Simulation summary

crystal, symmetry, case, functional, remark, result
NbMo₅Ir₂, P-4m2, -, OFR2, -, calculated bandgap energy 0.00 eV
MgWS₄, P2/c, -, PET-OMAD-S (machine-learned potential), -, bulk modulus B_0 65 GPa
MgRuAl, Pmmm, -, PET-OMat-S (machine-learned potential), -, Hill shear modulus 43.44 GPa; VRH-averaged elastic modulus E 112.8 GPa; Poisson's ratio ν_H in the Hill approximation 0.299; longitudinal sound speed in the polycrystalline material 5.767 km s⁻¹; transverse acoustic velocity v_T in polycrystalline form 3.090 km s⁻¹; θ_D from the mean sound velocity 388.2 K
Ir₄S₃OCl₄, P3m1, -, rVV10, -, E_f -0.48 eV/atom
SrMgAl₂, R3m, -, optPBE-vdW, -, density of states N(E) averaged over approximately E_F ± 0.2 eV 0.613 states/eV per atom; average electron speed at the Fermi level 4.720 10⁵ m/s
Ba₃SnS₄, Pmm2, at 6 GPa, HSE12s+SOC, -, calculated bandgap energy 1.30 eV
epsilon-dititanium nitride, P4₂/mnm, +1.5% uniaxial strain along [110], r2SCAN, -, average lateral strain -0.273 %
SrIrSn, P4/nmm, -, LDA, doubtful: it includes the strain energy of another functional's geometry, E_f -0.48 eV/atom